Relaxed structures from a DFT study of interstitial H in amorphous In-Sb oxide (In:Sb = 5:1)

They can include metastable forms and reference structures, such as a clean host or a free molecule. Learned potentials proposed many of the starting structures, and made any amorphous part.

A periodic cell (HIn50O100Sb10, charge +1), relaxed in r2SCAN:
161
Lattice="12.8477 0 0 0 12.8477 0 0 0 12.8477" pbc="T T T"
In 1.926 0.067 0.039
O 8.914 5.686 0.033
O 2.275 5.044 0.076
O 5.519 5.538 0.08
O 5.738 2.724 0.223
In 10.087 10.264 0.28
O 7.155 0.247 0.523
O 4.601 11.889 0.603
O 3.76 7.98 0.704
Sb 0.941 3.811 0.837
In 6.735 10.927 0.775
In 10.136 4.118 0.876
O 12.088 4.817 0.857
O 0.271 11.898 1.02
In 4.195 4.256 1.07
In 8.518 7.531 1.143
O 9.906 12.29 1.191
O 2.719 2.863 1.286
In 11.723 0.559 1.356
O 0.311 2.073 1.637
O 8.52 9.613 1.585
O 2.508 10.115 1.613
O 6.429 7.418 1.759
In 6.963 1.905 1.891
Sb 0.381 10.131 1.929
O 2.591 0.116 2.034
O 0.784 8.141 2.042
O 11.317 9.973 2.041
Sb 3.772 11.461 2.265
O 6.028 3.87 2.508
O 3.923 5.809 2.649
O 10.019 7.24 2.573
In 2.894 7.746 2.563
O 5.588 10.731 2.648
O 8.849 1.627 2.684
O 1.197 4.615 2.676
O 9.4 4.255 2.795
In 2.062 1.912 2.959
In 0.099 6.375 2.972
O 5.375 1.192 3.138
In 6.003 5.846 3.214
In 9.337 12.49 3.2
O 11.394 0.224 3.453
In 10.03 9.102 3.528
O 0.794 10.791 3.651
In 9.695 5.817 4.097
O 3.837 8.782 4.106
O 1.8 6.942 4.231
O 7.864 8.959 4.246
In 5.808 9.354 4.22
O 3.675 11.793 4.187
O 11.545 2.842 4.34
O 7.641 12.435 4.346
In 9.271 2.761 4.395
In 5.351 2.919 4.392
O 7.625 6.235 4.444
O 1.059 1.072 4.546
O 3.156 2.948 4.464
In 2.845 5.12 4.513
O 11.807 5.924 4.603
O 9.831 10.925 4.596
In 5.627 12.609 4.649
O 11.848 8.959 4.791
O 5.064 4.925 4.945
Sb 11.954 1.1 5.103
O 7.305 2.662 5.132
In 1.759 11.906 5.108
H 0.896 9.672 5.406
O 9.749 7.425 5.588
O 10.129 1.062 5.837
O 9.74 4.369 5.817
Sb 7.864 7.738 5.79
O 6.039 10.83 5.779
In 11.966 4.188 5.896
O 5.896 7.913 5.86
In 2.81 8.178 5.885
O 1.272 4.42 6.016
In 11.395 10.614 5.976
In 8.229 11.364 6.024
O 1.528 9.997 6.091
O 12.594 12.305 6.145
O 5.104 1.164 6.16
In 1.963 2.449 6.224
In 11.781 7.427 6.236
O 3.3 6.181 6.441
O 12.698 2.06 6.715
In 5.47 5.925 6.741
O 2.398 0.301 6.778
O 8.091 9.345 6.952
In 6.977 2.099 7.089
O 0.93 7.668 7.058
O 7.6 6.512 7.263
O 7.758 0.172 7.433
O 9.974 11.466 7.398
O 11.921 5.603 7.466
O 6.438 4.101 7.557
In 8.625 4.759 7.58
O 3.946 8.841 7.601
O 11.414 9.142 7.592
In 1.619 5.75 7.718
In 5.869 9.935 7.663
Sb 4.074 0.813 7.843
O 3.327 2.647 7.816
In 9.799 0.716 7.994
In 0.534 0.303 8.197
O 8.85 2.684 8.164
O 4.828 11.842 8.251
In 0.612 9.263 8.356
In 9.525 9.757 8.537
O 4.954 6.122 8.746
O 5.636 1.63 8.841
O 0.745 11.224 8.98
O 7.547 10.75 9.092
O 11.443 0.585 9.3
In 5.332 4.057 9.347
O 2.407 7.073 9.281
Sb 4.179 7.853 9.334
O 2.896 0.45 9.365
O 0.676 2.086 9.366
O 5.918 8.701 9.356
In 6.86 12.688 9.4
O 0.983 4.877 9.514
In 11.748 4.994 9.467
O 9.513 5.199 9.48
O 9.047 8.522 10.047
O 12.49 9.098 10.241
O 3.323 9.434 10.225
In 3.666 11.512 10.209
O 8.541 0.872 10.281
In 8.899 3.018 10.315
O 11.031 3.233 10.337
In 2.454 2.384 10.376
O 3.662 4.034 10.526
O 7.061 4.027 10.481
Sb 12.195 1.771 10.821
In 7.271 9.466 10.803
O 11.489 6.441 10.948
O 5.528 12.211 10.919
In 2.353 5.718 10.957
In 9.303 6.713 10.979
In 12.787 11.146 11.015
O 4.32 7.127 11.198
O 0.475 0.3 11.372
O 10.793 11.37 11.519
O 2.184 11.164 11.714
Sb 12.314 7.977 11.786
O 3.293 1.24 11.915
O 0.686 2.98 11.854
O 1.286 7.383 11.892
O 7.372 7.521 11.969
In 9.168 0.058 12.102
O 8.175 10.919 12.063
In 2.573 9.136 12.226
In 5.257 0.8 12.389
O 10.99 1.403 12.354
O 5.723 9.439 12.414
In 7.124 4.311 12.512
O 8.776 3 12.566
O 10.544 8.221 12.559
Sb 5.51 7.51 12.776
O 0.227 9.591 12.752

A periodic cell (HIn50O100Sb10, charge +1), relaxed in HSE06:
161
Lattice="12.8477 0 0 0 12.8477 0 0 0 12.8477" pbc="T T T"
In 1.935 0.036 0.021
O 2.272 5.003 0.024
O 8.903 5.707 0.032
O 5.519 5.532 0.093
O 5.744 2.711 0.241
In 10.104 10.257 0.306
O 7.144 0.232 0.55
O 12.053 4.723 0.646
O 4.616 11.887 0.612
O 3.76 7.984 0.699
Sb 0.913 3.817 0.809
In 6.742 10.928 0.787
In 10.119 4.14 0.869
O 0.286 11.9 1.028
In 4.183 4.273 1.084
In 8.498 7.528 1.152
O 9.915 12.303 1.201
In 11.737 0.561 1.339
O 2.693 2.921 1.331
O 0.303 2.089 1.639
O 8.536 9.602 1.583
O 2.521 10.142 1.621
O 6.42 7.395 1.752
In 6.933 1.887 1.905
Sb 0.406 10.143 1.929
O 2.615 0.131 2.007
O 11.35 9.962 2.041
O 0.832 8.178 2.097
Sb 3.78 11.474 2.262
O 6.002 3.867 2.525
O 1.104 4.701 2.591
O 9.989 7.258 2.583
In 2.936 7.76 2.579
O 5.572 10.717 2.648
O 8.8 1.642 2.722
O 3.923 5.815 2.671
O 9.45 4.259 2.806
In 2.047 1.899 2.945
In 0.149 6.464 3.068
O 5.373 1.194 3.167
In 6.002 5.834 3.222
In 9.336 12.523 3.204
O 11.383 0.269 3.444
In 10.028 9.115 3.514
O 0.797 10.806 3.647
In 9.703 5.828 4.094
O 3.843 8.787 4.131
In 5.804 9.373 4.24
O 3.672 11.807 4.171
O 1.853 6.942 4.264
O 7.854 8.968 4.254
O 7.628 12.396 4.33
In 9.263 2.781 4.405
In 5.346 2.917 4.401
O 11.552 2.853 4.373
O 3.134 2.968 4.45
O 7.634 6.245 4.409
O 1.061 1.067 4.541
In 2.878 5.128 4.559
O 11.806 5.955 4.625
O 9.825 10.933 4.574
In 5.625 12.607 4.659
O 11.825 8.958 4.811
O 5.068 4.918 4.965
Sb 11.96 1.107 5.097
In 1.761 11.903 5.109
O 7.295 2.66 5.153
H 0.906 9.672 5.402
O 9.731 7.423 5.591
O 10.146 1.072 5.835
O 9.734 4.375 5.817
Sb 7.853 7.729 5.768
O 5.897 7.875 5.819
O 6.03 10.829 5.795
In 11.968 4.208 5.896
In 2.83 8.183 5.916
O 1.27 4.424 6.034
In 11.368 10.623 5.962
In 8.217 11.354 6.011
O 1.539 9.99 6.083
O 12.576 12.3 6.116
O 5.098 1.137 6.163
In 1.963 2.444 6.213
In 11.748 7.437 6.266
O 3.303 6.185 6.469
O 12.719 2.038 6.707
O 2.388 0.276 6.788
In 5.481 5.924 6.751
O 8.059 9.333 6.941
In 6.963 2.094 7.101
O 0.912 7.684 7.091
O 7.606 6.49 7.223
O 7.765 0.173 7.43
O 9.945 11.453 7.378
O 11.882 5.604 7.464
O 6.437 4.096 7.573
In 8.621 4.747 7.585
O 3.983 8.816 7.615
O 11.379 9.154 7.59
In 1.608 5.766 7.724
In 5.867 9.953 7.687
Sb 4.069 0.795 7.838
O 3.33 2.611 7.769
In 9.798 0.719 7.966
In 0.51 0.313 8.172
O 8.841 2.676 8.174
O 4.809 11.824 8.248
In 0.557 9.304 8.328
In 9.477 9.748 8.515
O 5.637 1.599 8.814
O 5.014 6.143 8.755
O 0.704 11.244 8.959
O 7.543 10.757 9.103
O 11.432 0.603 9.277
O 2.468 7.025 9.289
O 2.938 0.444 9.384
O 0.697 2.052 9.371
In 5.345 4.085 9.357
Sb 4.209 7.845 9.354
O 5.922 8.727 9.377
In 6.87 12.698 9.401
O 0.939 4.908 9.497
In 11.718 5.003 9.468
O 9.491 5.195 9.489
O 9.042 8.53 10.048
O 12.534 9.121 10.246
O 3.346 9.417 10.239
In 3.691 11.495 10.208
O 8.528 0.867 10.312
In 8.906 3.001 10.324
O 11.042 3.22 10.315
In 2.463 2.341 10.404
O 3.633 4.017 10.448
O 7.053 3.986 10.492
Sb 12.206 1.765 10.809
In 7.279 9.468 10.821
In 2.327 5.688 10.932
O 11.47 6.504 10.885
O 5.53 12.231 10.909
In 9.298 6.721 10.978
In 12.793 11.149 11.009
O 4.361 7.125 11.205
O 0.468 0.284 11.371
O 10.814 11.348 11.551
O 2.199 11.15 11.696
O 0.716 2.921 11.843
Sb 12.321 7.991 11.766
O 1.27 7.367 11.88
O 3.302 1.242 11.955
O 7.367 7.521 11.973
In 9.201 0.019 12.087
O 8.185 10.913 12.081
In 2.559 9.118 12.215
O 11.001 1.372 12.323
In 5.266 0.789 12.399
O 5.752 9.431 12.442
In 7.111 4.299 12.507
O 8.78 3.034 12.553
O 10.588 8.234 12.564
Sb 5.515 7.508 12.78
O 0.269 9.573 12.765

A periodic cell (HIn50O100Sb10, charge +1), relaxed in r2SCAN:
161
Lattice="12.8477 0 0 0 12.8477 0 0 0 12.8477" pbc="T T T"
O 2.259 5.049 0.009
O 8.876 5.664 0.013
In 2.082 0.058 0.088
O 5.517 5.56 0.191
In 10.029 10.247 0.194
O 5.67 2.8 0.253
O 7.143 0.36 0.355
O 11.921 4.775 0.386
In 6.433 11.142 0.519
O 4.527 12.216 0.609
O 3.761 8.042 0.723
Sb 0.787 3.986 0.821
In 10.086 4.037 0.829
In 4.091 4.243 1.024
O 0.342 11.983 1.088
In 8.522 7.426 1.192
O 9.969 12.205 1.166
In 11.721 0.605 1.333
O 2.494 3.068 1.483
H 11.576 8.907 1.562
O 0.058 2.295 1.72
O 8.821 9.431 1.685
O 6.425 7.428 1.784
O 2.679 10.471 1.781
In 6.874 1.847 1.89
O 11.554 9.799 1.96
Sb 0.696 10.285 1.959
O 0.989 8.334 2.062
O 2.541 0.327 2.156
O 0.872 5.016 2.516
O 10.145 7.069 2.535
O 5.615 10.799 2.533
Sb 4.002 11.963 2.453
O 5.88 3.688 2.619
In 2.983 7.75 2.615
O 8.751 1.444 2.657
O 9.298 4.117 2.736
O 3.894 5.78 2.672
In 1.736 2.027 3.033
O 5.286 0.804 3.079
In 5.974 5.747 3.198
In 9.41 12.327 3.167
In 12.825 6.786 3.253
O 11.403 0.178 3.426
In 9.928 8.932 3.539
O 0.644 10.892 3.792
In 9.684 5.665 4.061
O 3.876 8.773 4.178
O 7.839 8.984 4.239
In 5.801 9.465 4.193
In 9.196 2.59 4.34
O 7.619 6.246 4.349
O 1.827 7.004 4.298
O 7.786 12.146 4.349
O 11.499 2.725 4.383
O 11.952 8.442 4.439
O 3.777 11.835 4.381
In 5.172 2.834 4.458
O 3.008 3.012 4.497
In 2.828 5.175 4.578
O 10.141 10.748 4.59
O 1.023 1.033 4.664
O 11.754 5.751 4.725
In 5.883 12.676 4.905
O 7.148 2.272 4.992
O 5.056 4.882 4.97
Sb 11.889 0.979 5.151
In 1.879 11.865 5.281
O 9.74 7.429 5.441
In 12.085 10.297 5.401
O 9.56 4.207 5.695
O 10.046 0.938 5.83
Sb 7.871 7.734 5.755
O 6.112 10.811 5.82
O 5.936 7.939 5.9
In 2.702 8.274 5.921
In 11.849 4.056 5.968
O 1.165 4.43 6.136
In 8.532 11.293 6.066
O 5 1.248 6.166
O 12.556 12.23 6.182
In 1.871 2.46 6.307
In 11.695 7.266 6.299
O 1.443 10.021 6.278
O 3.325 6.24 6.426
In 5.523 5.941 6.721
O 12.585 2.006 6.776
O 2.342 0.363 6.925
O 8.208 9.304 6.951
In 7.037 2.163 7.08
O 0.805 7.528 7.143
O 7.699 6.48 7.214
O 11.466 9.192 7.291
O 7.691 0.184 7.365
O 6.479 4.118 7.502
O 11.283 5.428 7.515
In 8.848 4.816 7.6
O 3.978 8.841 7.617
In 5.943 9.883 7.647
O 9.983 11.516 7.587
O 3.33 2.741 7.818
In 1.765 5.739 7.754
Sb 4.054 0.898 7.9
In 9.744 0.682 8.106
In 0.39 0.281 8.19
O 8.901 2.7 8.15
In 0.589 9.386 8.21
O 4.806 11.897 8.22
In 9.684 9.725 8.505
O 4.965 6.097 8.712
O 5.663 1.678 8.829
O 7.489 10.728 9.072
O 0.863 11.294 9.052
In 5.293 4.018 9.25
O 2.468 7.067 9.285
Sb 4.235 7.84 9.331
O 6.004 8.601 9.321
In 6.826 12.668 9.328
O 11.43 0.549 9.405
O 0.672 2.034 9.389
O 3.059 0.58 9.532
O 0.954 4.896 9.48
In 11.728 4.963 9.521
O 9.403 5.146 9.644
O 9.142 8.582 10.085
O 12.452 9.196 10.125
In 3.671 11.491 10.109
O 8.54 0.837 10.219
O 3.399 9.421 10.233
In 8.857 3.02 10.31
O 11.011 3.192 10.324
In 2.39 2.462 10.447
O 6.942 3.882 10.477
O 3.657 4.073 10.49
O 11.488 6.592 10.777
In 7.293 9.455 10.767
Sb 12.2 1.77 10.867
In 2.375 5.742 10.933
O 5.54 12.21 10.935
In 9.325 6.741 11.008
In 12.813 11.205 11.021
O 4.379 7.105 11.206
O 0.466 0.324 11.537
O 10.78 11.371 11.49
Sb 12.391 8.057 11.665
O 2.311 11.229 11.711
O 1.326 7.419 11.827
O 0.673 2.987 11.86
O 7.389 7.576 12.003
In 9.148 0.081 12.093
O 3.252 1.508 12.083
O 8.126 10.886 12.134
In 5.239 0.993 12.178
In 2.625 9.191 12.216
O 5.653 9.465 12.328
O 10.93 1.418 12.37
O 8.687 2.973 12.527
In 7.071 4.328 12.457
O 10.738 8.238 12.644
O 0.386 9.671 12.672
Sb 5.514 7.539 12.799

A periodic cell (HIn50O100Sb10, charge +1), relaxed in HSE06:
161
Lattice="12.8477 0 0 0 12.8477 0 0 0 12.8477" pbc="T T T"
O 8.865 5.691 -0.001
In 2.062 0.027 0.068
O 5.506 5.549 0.157
In 10.037 10.258 0.221
O 5.676 2.788 0.276
O 11.919 4.713 0.324
O 7.152 0.347 0.399
In 6.474 11.118 0.581
O 4.574 12.172 0.628
O 3.761 8.053 0.714
Sb 0.783 3.978 0.809
In 10.077 4.097 0.835
In 4.089 4.268 1.038
O 0.344 11.983 1.101
In 8.499 7.435 1.182
O 9.967 12.224 1.194
In 11.729 0.61 1.337
O 2.495 3.113 1.505
H 11.584 8.917 1.526
O 0.086 2.287 1.718
O 8.812 9.431 1.675
O 6.419 7.389 1.759
O 2.675 10.496 1.801
In 6.86 1.835 1.921
O 11.574 9.794 1.951
Sb 0.703 10.284 1.953
O 2.582 0.344 2.106
O 1.013 8.353 2.09
O 0.828 5.059 2.447
Sb 3.993 11.943 2.444
O 10.085 7.081 2.536
O 5.88 3.688 2.639
In 2.999 7.746 2.614
O 5.614 10.802 2.58
O 8.719 1.467 2.712
O 3.916 5.788 2.685
O 9.349 4.127 2.753
In 1.768 2.009 3.015
O 5.289 0.799 3.093
In 5.982 5.732 3.222
In 9.406 12.368 3.194
In 0.01 6.8 3.274
O 11.39 0.22 3.436
In 9.906 8.933 3.529
O 0.632 10.897 3.776
In 9.694 5.681 4.067
O 3.858 8.776 4.181
O 7.82 8.977 4.238
In 5.782 9.444 4.218
O 7.63 6.243 4.337
O 1.855 6.98 4.297
In 9.203 2.623 4.366
O 11.505 2.743 4.42
O 11.938 8.445 4.434
O 3.746 11.846 4.359
O 7.786 12.174 4.388
In 5.185 2.83 4.476
O 3.022 3.016 4.487
O 1.027 1.041 4.645
In 2.861 5.175 4.615
O 10.124 10.748 4.569
O 11.758 5.774 4.721
In 5.851 12.63 4.886
O 7.162 2.349 5.031
O 5.056 4.877 4.993
Sb 11.905 0.997 5.154
In 1.862 11.86 5.277
O 9.726 7.443 5.441
In 12.068 10.308 5.362
O 9.576 4.234 5.718
Sb 7.859 7.724 5.739
O 10.077 0.96 5.849
O 5.93 7.885 5.843
O 6.087 10.791 5.826
In 2.705 8.275 5.932
In 11.871 4.085 5.969
O 1.183 4.425 6.136
In 8.521 11.282 6.069
O 5.02 1.207 6.157
O 12.549 12.232 6.152
In 1.884 2.451 6.284
In 11.684 7.279 6.296
O 1.442 10.02 6.264
O 3.316 6.244 6.451
In 5.516 5.943 6.736
O 12.624 1.994 6.77
O 2.348 0.342 6.911
O 8.174 9.297 6.938
In 7.021 2.144 7.092
O 0.799 7.559 7.144
O 7.693 6.477 7.191
O 11.438 9.198 7.27
O 7.704 0.186 7.389
O 6.487 4.114 7.522
O 11.357 5.452 7.509
In 8.777 4.784 7.596
O 4.011 8.816 7.612
O 9.948 11.502 7.59
In 1.723 5.762 7.747
In 5.924 9.925 7.681
O 3.343 2.702 7.76
Sb 4.054 0.878 7.883
In 9.749 0.68 8.085
In 0.392 0.303 8.185
O 8.883 2.686 8.166
In 0.537 9.422 8.174
O 4.8 11.889 8.225
In 9.642 9.706 8.48
O 5.013 6.11 8.729
O 5.654 1.663 8.804
O 0.785 11.306 9.03
O 7.471 10.738 9.09
In 5.311 4.028 9.266
O 2.51 7.032 9.283
Sb 4.25 7.837 9.333
O 5.996 8.63 9.336
In 6.844 12.689 9.343
O 11.424 0.585 9.383
O 0.687 2.023 9.41
O 3.063 0.562 9.51
O 0.912 4.937 9.468
In 11.698 4.983 9.522
O 9.394 5.147 9.611
O 9.127 8.584 10.077
O 12.468 9.195 10.124
In 3.707 11.5 10.136
O 3.414 9.424 10.217
O 8.536 0.841 10.257
In 8.873 3.009 10.319
O 11.024 3.198 10.328
O 3.626 4.048 10.421
In 2.406 2.41 10.472
O 6.952 3.867 10.485
O 11.446 6.616 10.775
In 7.292 9.465 10.784
Sb 12.204 1.768 10.865
In 2.344 5.711 10.905
O 5.547 12.251 10.925
In 9.287 6.733 10.976
In 12.795 11.197 11.008
O 4.386 7.131 11.209
O 0.459 0.302 11.515
O 10.785 11.365 11.521
Sb 12.383 8.063 11.65
O 2.336 11.21 11.706
O 1.299 7.399 11.801
O 0.69 2.94 11.873
O 7.375 7.568 11.986
In 9.162 0.064 12.103
O 3.267 1.453 12.088
In 5.251 0.964 12.236
In 2.611 9.154 12.171
O 8.132 10.888 12.154
O 10.948 1.386 12.356
O 5.696 9.459 12.37
O 8.71 3.016 12.525
In 7.063 4.31 12.459
O 10.784 8.27 12.67
O 0.419 9.66 12.668
O 2.254 5.015 12.817
Sb 5.512 7.534 12.793

A periodic cell (HIn50O100Sb10, charge -1), relaxed in r2SCAN:
161
Lattice="12.8477 0 0 0 12.8477 0 0 0 12.8477" pbc="T T T"
O 2.236 5.053 0.017
In 1.96 0.035 0.052
O 5.706 2.712 0.262
In 10.121 10.268 0.284
O 11.944 4.695 0.43
O 7.177 0.235 0.508
O 4.643 11.888 0.637
Sb 0.831 3.934 0.85
In 10.077 4.036 0.844
O 3.843 8.056 0.758
In 6.723 10.91 0.783
In 8.656 7.451 1.001
In 4.143 4.292 1.082
O 0.295 11.95 1.091
O 9.935 12.269 1.192
In 11.715 0.613 1.354
O 2.589 3.02 1.412
O 6.622 7.199 1.503
O 8.586 9.521 1.59
O 0.206 2.186 1.708
O 2.506 10.256 1.678
In 7.024 1.932 1.859
Sb 0.403 10.182 1.944
O 2.657 0.203 2.02
O 0.907 8.268 2.022
O 11.343 9.955 2.044
Sb 3.824 11.545 2.333
O 6.015 3.944 2.494
O 0.893 4.944 2.545
O 10.052 7.133 2.536
O 3.826 5.792 2.645
O 8.886 1.55 2.682
In 2.99 7.829 2.658
O 5.615 10.765 2.714
O 9.371 4.196 2.779
In 1.956 1.909 2.973
O 5.49 1.177 3.151
In 5.972 5.946 3.223
In 12.831 6.773 3.201
In 9.432 12.406 3.217
O 11.438 0.2 3.448
H 5.347 7.703 3.436
In 9.911 9.022 3.454
O 0.632 10.855 3.756
In 9.667 5.754 4.104
O 3.565 9.15 4.223
O 3.706 11.983 4.226
In 5.334 2.95 4.343
O 1.818 7.013 4.278
O 7.858 8.981 4.296
In 5.696 9.306 4.293
In 9.281 2.688 4.392
O 11.569 2.779 4.36
O 3.115 2.99 4.426
O 11.91 8.49 4.431
O 7.782 12.32 4.383
In 2.831 5.176 4.545
O 7.614 6.231 4.511
O 1.08 1.025 4.598
O 10.072 10.801 4.609
O 11.761 5.801 4.67
In 5.768 12.621 4.696
O 5.039 4.94 4.96
Sb 11.954 1.038 5.134
O 7.288 2.618 5.085
In 1.861 11.839 5.238
In 12.03 10.353 5.395
O 9.749 7.394 5.582
O 10.114 1.047 5.836
O 9.704 4.294 5.801
Sb 7.883 7.753 5.83
O 6.072 10.828 5.776
In 11.952 4.117 5.925
In 2.607 8.315 5.925
O 1.272 4.422 6.038
O 5.931 8.014 6.065
In 8.433 11.303 6.053
O 5.094 1.18 6.155
In 1.977 2.449 6.209
O 12.558 12.284 6.163
In 11.739 7.326 6.267
O 1.363 10.091 6.293
O 3.287 6.278 6.435
O 12.698 2.044 6.741
In 5.457 5.971 6.742
O 2.384 0.338 6.857
O 8.193 9.346 6.978
In 6.97 2.106 7.058
O 0.848 7.62 7.114
O 7.634 6.519 7.305
O 11.471 9.233 7.291
O 7.711 0.176 7.397
O 6.436 4.114 7.521
In 8.617 4.738 7.55
O 11.816 5.517 7.493
O 9.985 11.544 7.515
O 3.888 8.892 7.608
In 5.891 9.927 7.638
In 1.649 5.752 7.725
O 3.369 2.705 7.765
Sb 4.078 0.862 7.86
In 9.753 0.701 8.041
In 0.438 0.332 8.18
O 8.834 2.669 8.169
In 0.571 9.429 8.22
O 4.798 11.872 8.233
In 9.694 9.778 8.473
O 5.652 1.669 8.836
O 4.947 6.13 8.754
O 7.497 10.757 9.066
O 0.798 11.325 9.053
In 5.308 4.034 9.299
O 2.412 7.057 9.276
Sb 4.156 7.882 9.3
O 5.902 8.701 9.339
O 2.989 0.546 9.449
O 11.419 0.616 9.359
O 0.68 2.067 9.404
In 6.83 12.686 9.364
O 0.977 4.87 9.51
In 11.747 4.96 9.493
O 9.481 5.14 9.459
O 9.133 8.573 9.977
O 12.411 9.169 10.131
O 3.304 9.453 10.213
In 3.647 11.516 10.162
O 8.519 0.858 10.279
In 8.864 3.003 10.32
O 11.003 3.23 10.378
In 2.43 2.402 10.474
O 3.652 4.042 10.494
O 7.022 3.992 10.469
In 7.316 9.473 10.741
O 11.444 6.547 10.798
In 9.243 6.7 10.838
Sb 12.195 1.785 10.864
In 2.353 5.732 10.937
O 5.508 12.226 10.91
In 12.777 11.174 11.01
O 4.249 7.212 11.2
O 0.441 0.301 11.468
O 10.779 11.393 11.518
Sb 12.287 8.04 11.686
O 2.224 11.162 11.736
O 1.25 7.432 11.838
O 7.366 7.476 11.751
O 0.715 2.931 11.883
O 3.295 1.313 12.036
In 9.143 0.047 12.109
O 8.188 10.886 12.094
In 2.609 9.118 12.227
In 5.265 0.795 12.393
O 10.947 1.429 12.375
O 5.798 9.415 12.394
In 7.057 4.318 12.496
O 10.543 8.224 12.548
O 8.649 2.927 12.608
O 8.913 5.62 12.747
Sb 5.548 7.483 12.701
O 0.183 9.648 12.697
O 5.393 5.502 12.766

A periodic cell (HIn50O100Sb10, charge -1), relaxed in HSE06:
161
Lattice="12.8477 0 0 0 12.8477 0 0 0 12.8477" pbc="T T T"
In 1.97 0.016 0.039
O 5.734 2.693 0.284
In 10.132 10.265 0.305
O 11.935 4.638 0.36
O 7.175 0.222 0.524
O 4.654 11.901 0.646
O 3.829 8.052 0.745
Sb 0.818 3.929 0.827
In 6.714 10.919 0.776
In 10.065 4.103 0.855
In 8.63 7.463 1.014
In 4.131 4.325 1.113
O 0.312 11.949 1.097
O 9.941 12.283 1.206
In 11.731 0.61 1.335
O 2.582 3.062 1.435
O 6.605 7.192 1.491
O 8.602 9.517 1.589
O 0.218 2.186 1.695
O 2.515 10.28 1.7
In 6.993 1.899 1.88
Sb 0.423 10.187 1.941
O 2.676 0.221 2.003
O 11.371 9.951 2.036
O 0.931 8.29 2.059
Sb 3.828 11.561 2.329
O 5.976 3.952 2.513
O 0.836 4.974 2.48
O 10.014 7.145 2.543
O 8.834 1.566 2.726
O 3.823 5.807 2.672
In 3.006 7.833 2.668
O 5.598 10.76 2.708
O 9.406 4.205 2.796
In 1.963 1.913 2.962
O 5.486 1.177 3.189
In 5.968 5.951 3.235
In 0.014 6.781 3.221
In 9.43 12.441 3.225
O 11.427 0.246 3.438
H 5.365 7.721 3.404
In 9.911 9.032 3.439
O 0.628 10.865 3.747
In 9.675 5.767 4.11
O 3.579 9.111 4.248
O 3.698 11.968 4.215
O 1.834 6.995 4.29
O 7.865 8.987 4.305
In 5.7 9.308 4.294
In 9.272 2.709 4.41
O 11.572 2.794 4.385
O 3.114 3.005 4.427
In 5.338 2.959 4.356
O 11.898 8.491 4.435
O 7.775 12.296 4.382
O 7.623 6.249 4.482
O 1.084 1.036 4.585
In 2.861 5.185 4.592
O 10.075 10.809 4.584
O 11.766 5.819 4.673
In 5.764 12.61 4.712
O 5.048 4.948 4.982
Sb 11.964 1.052 5.125
O 7.279 2.632 5.116
In 1.855 11.841 5.233
In 12.027 10.36 5.362
O 9.741 7.383 5.596
O 10.133 1.062 5.832
O 9.702 4.302 5.808
Sb 7.88 7.747 5.815
O 6.065 10.817 5.78
In 11.96 4.138 5.922
In 2.61 8.313 5.945
O 5.941 7.998 6.046
In 8.431 11.287 6.04
O 1.276 4.419 6.057
O 12.548 12.286 6.129
O 5.093 1.147 6.167
In 1.979 2.441 6.202
In 11.728 7.334 6.269
O 1.359 10.09 6.28
O 3.284 6.277 6.46
O 12.716 2.03 6.73
In 5.465 5.978 6.757
O 2.379 0.316 6.856
O 8.179 9.336 6.966
In 6.952 2.102 7.077
O 0.837 7.636 7.129
O 7.634 6.496 7.268
O 11.447 9.241 7.274
O 7.717 0.185 7.403
O 6.431 4.109 7.543
O 11.801 5.523 7.489
O 9.95 11.537 7.512
In 8.612 4.725 7.558
O 3.904 8.867 7.619
In 5.88 9.931 7.644
O 3.363 2.66 7.739
In 1.631 5.767 7.729
Sb 4.072 0.837 7.858
In 9.756 0.706 8.009
In 0.424 0.339 8.165
O 8.826 2.663 8.184
In 0.524 9.461 8.189
O 4.787 11.853 8.236
In 9.66 9.769 8.453
O 5.642 1.642 8.823
O 4.982 6.142 8.761
O 0.739 11.336 9.034
O 7.482 10.755 9.072
O 11.412 0.637 9.335
In 5.32 4.055 9.316
O 2.452 7.023 9.283
Sb 4.172 7.874 9.313
O 5.899 8.714 9.343
O 0.696 2.039 9.412
In 6.844 12.69 9.364
O 3.009 0.521 9.454
O 0.938 4.899 9.495
In 11.72 4.976 9.492
O 9.464 5.147 9.467
O 9.13 8.579 9.974
O 12.439 9.178 10.132
O 3.327 9.441 10.226
In 3.683 11.502 10.175
O 8.504 0.856 10.314
In 8.875 2.99 10.333
O 11.017 3.221 10.352
O 3.623 4.024 10.434
In 2.441 2.362 10.481
O 7.017 3.958 10.482
In 7.316 9.472 10.746
O 11.428 6.576 10.78
In 9.235 6.71 10.84
Sb 12.202 1.778 10.851
In 2.327 5.704 10.918
O 5.519 12.245 10.906
In 12.781 11.173 11.008
O 4.277 7.201 11.199
O 0.44 0.29 11.465
O 10.797 11.374 11.547
O 7.351 7.477 11.742
Sb 12.29 8.051 11.67
O 2.248 11.153 11.727
O 1.233 7.417 11.824
O 0.723 2.901 11.877
O 3.304 1.303 12.047
In 9.166 0.013 12.1
O 8.192 10.876 12.105
In 2.59 9.098 12.21
O 10.96 1.391 12.345
In 5.274 0.795 12.395
O 5.815 9.408 12.412
In 7.05 4.304 12.495
O 8.684 2.986 12.592
O 10.584 8.242 12.554
Sb 5.544 7.482 12.697
O 0.23 9.635 12.697
O 2.225 5.027 12.833
O 5.396 5.493 12.783
O 8.902 5.662 12.755
